Computed values

transition-state theory on ωB97M-V//r²SCAN+rVV10 predicts that the reaction Si3H8(g) + H* → SiH3* + Si2H6(g) (exchange with a surface group; the molecule's Si atom gives one of its own H atoms to the leaving group, and takes the surface's) at a surface Si atom on H-covered Si0.75Ge0.25(001)-2×1, strained to the lattice of Si (−1.0%) (2.36 nm² cell) (remark: not checked against measurements; one random arrangement of the alloy) has a lg(r/s⁻¹) per free surface site, gas → TS, 1 Torr, 400 °C of -9.5, a lg(r/s⁻¹) per free surface site, gas → TS, 1 Torr, 600 °C of -6.9, a lg(r/s⁻¹) per free surface site, gas → TS, 1 Torr, 800 °C of -5.2, a lg(r/s⁻¹) per free surface site, gas → TS, 1 Torr, 1000 °C of -4.0, a base-10 logarithm of the rate constant (s⁻¹) at 400 °C, with the adsorbed state as the initial state of -1.8 and a base-10 logarithm of the rate constant (s⁻¹) at 600 °C, with the adsorbed state as the initial state of 1.6.
transition-state theory on r²SCAN+rVV10 gives the ligand transfer Cl* + Al(CH3)3 → CH3* + AlCl(CH3)2, which hands CH3 to a top Hf atom (originally bonded to 4 O and 3 Cl) on chlorinated (-111)-oriented slab of monoclinic HfO2 with 9.2 × 10¹⁴ chlorine atoms per cm² (cell area 1.31 nm²) (remark: this method missed its lab check on barriers; a lower path may exist; includes the strain of a crowded layer) a log10 of the pseudo-first-order rate constant in s⁻¹ per free site, from the gas at 1 Torr and 150 °C of -10.8, a log10 of the pseudo-first-order rate constant in s⁻¹ per free site, from the gas at 1 Torr and 250 °C of -9.0, a log10 of the pseudo-first-order rate constant in s⁻¹ per free site, from the gas at 1 Torr and 350 °C of -7.7, a base-10 logarithm of the forward rate constant in s⁻¹ at 150 °C, with the adsorbed state as the initial state of -5.0, a base-10 logarithm of the forward rate constant in s⁻¹ at 250 °C, with the adsorbed state as the initial state of -1.9 and a base-10 logarithm of the forward rate constant in s⁻¹ at 350 °C, with the adsorbed state as the initial state of 0.1.
transition-state theory on RPBE//r²SCAN+rVV10 predicts that the etch step (*Ge)(*GeH)2GeH + HF(g) → (*GeH)2GeHF + *GeH (HF breaking the Ge-Ge back bond) on H-covered Ge(110) with one adatom bound to each topmost Ge (in-plane cell area of 1.36 nm²) (remark: r2SCAN+rVV10 missed its lab check on barriers) has a common logarithm of the rate in s⁻¹ per empty site for crossing the barrier from the gas at 1 Torr and 25 °C of -26.5, a common logarithm of the rate in s⁻¹ per empty site for crossing the barrier from the gas at 1 Torr and 250 °C of -13.7 and a common logarithm of the rate in s⁻¹ per empty site for crossing the barrier from the gas at 1 Torr and 600 °C of -6.9.
transition-state theory on RPBE//r²SCAN+rVV10 predicts that the reaction SiH3CH3(g) → SiH2CH3* + H* (dissociative adsorption) at the two atoms of the upper terrace's last dimer (bare Si and bare Si) on clean vicinal Si(001)-2×1 with rebonded SB steps (surface supercell of 4.73 nm²) (remark: r2SCAN+rVV10 missed its lab check on barriers; the steps were kept buckled, though a level form with spins is lower in some methods) has a lg(r/s⁻¹) per free surface site, gas → TS, 1 Torr, 400 °C of -0.7, a lg(r/s⁻¹) per free surface site, gas → TS, 1 Torr, 600 °C of -0.1, a lg(r/s⁻¹) per free surface site, gas → TS, 1 Torr, 800 °C of 0.4 and a lg(r/s⁻¹) per free surface site, gas → TS, 1 Torr, 1000 °C of 0.7.
transition-state theory on ωB97M-V//r²SCAN+rVV10 predicts that the reaction O-HfCl3* + NH3 → O-HfCl2(NH2)* + HCl (co-reactant's ligand exchange; following O-H* + HfCl4 → O-HfCl3* + HCl; the grafted Hf is bonded to one O and one OH of the surface) on α-cristobalite SiO2(101) with 4.9 single silanols per nm² (1.63 nm² cell) (remark: r2SCAN+rVV10 missed its lab check on barriers; the products lie above the transition state; the saddle may be that of another motion) has a lg(r/s⁻¹) per free surface site, gas → TS, 1 Torr, 300 °C of -1.9, a lg(r/s⁻¹) per free surface site, gas → TS, 1 Torr, 400 °C of -1.0, a base-10 logarithm of the rate constant (s⁻¹) at 100 °C, with the adsorbed state as the initial state of -9.4, a base-10 logarithm of the rate constant (s⁻¹) at 200 °C, with the adsorbed state as the initial state of -4.3, a base-10 logarithm of the rate constant (s⁻¹) at 300 °C, with the adsorbed state as the initial state of -1.0 and a base-10 logarithm of the rate constant (s⁻¹) at 400 °C, with the adsorbed state as the initial state of 1.3.
transition-state theory on ωB97M-V//r²SCAN+rVV10 with a CCSD(T) cluster correction gives the reaction SiH3CH3(g) → SiH3* + CH3* (dissociative adsorption) at the two atoms of one dimer (bare Ge and bare Ge) on otherwise H-terminated Si(001)-(2×1) (surface supercell of 2.36 nm²) (remark: r2SCAN+rVV10 missed its lab check on barriers) a lg(r/s⁻¹) per free surface site, gas → TS, 1 Torr, 400 °C of -6.5, a lg(r/s⁻¹) per free surface site, gas → TS, 1 Torr, 600 °C of -4.5, a lg(r/s⁻¹) per free surface site, gas → TS, 1 Torr, 800 °C of -3.2, a lg(r/s⁻¹) per free surface site, gas → TS, 1 Torr, 1000 °C of -2.3, a base-10 logarithm of the rate constant (s⁻¹) at 400 °C, with the adsorbed state as the initial state of 0.8 and a base-10 logarithm of the rate constant (s⁻¹) at 600 °C, with the adsorbed state as the initial state of 3.4.
transition-state theory on RPBE//r²SCAN+rVV10 gives the reaction SiH2Cl2(g) → SiHCl2* + H* (dissociative adsorption) at the two atoms of one dimer (bare Si and bare Si) on clean Si(001)-(2×1) with one Ga atom in the nearest equivalent top-layer site not bonded to the reaction site (surface supercell of 2.36 nm²) (remark: r2SCAN+rVV10 missed its lab check on barriers) a lg(r/s⁻¹) per free surface site, gas → TS, 1 Torr, 400 °C of -2.2, a lg(r/s⁻¹) per free surface site, gas → TS, 1 Torr, 600 °C of -1.3, a lg(r/s⁻¹) per free surface site, gas → TS, 1 Torr, 800 °C of -0.8 and a lg(r/s⁻¹) per free surface site, gas → TS, 1 Torr, 1000 °C of -0.3.
transition-state theory on rev-vdW-DF2//r²SCAN+rVV10 gives the ligand transfer F* + SiCl4 → Cl* + SiFCl3, which hands Cl to a top Al atom (originally bonded to 5 F) on a-AlF3 (cell area 1.39 nm²) (remark: r2SCAN+rVV10 missed its lab check on barriers; a higher saddle may lie on the way; one site of one small amorphous model; the barrier may be largely the molecule's release from another site) a log10 of the pseudo-first-order rate constant in s⁻¹ per free site, from the gas at 1 Torr and 150 °C of -5.8, a log10 of the pseudo-first-order rate constant in s⁻¹ per free site, from the gas at 1 Torr and 250 °C of -4.6, a log10 of the pseudo-first-order rate constant in s⁻¹ per free site, from the gas at 1 Torr and 350 °C of -3.7, a base-10 logarithm of the forward rate constant in s⁻¹ at 150 °C, with the adsorbed state as the initial state of -0.7, a base-10 logarithm of the forward rate constant in s⁻¹ at 250 °C, with the adsorbed state as the initial state of 1.7 and a base-10 logarithm of the forward rate constant in s⁻¹ at 350 °C, with the adsorbed state as the initial state of 3.2.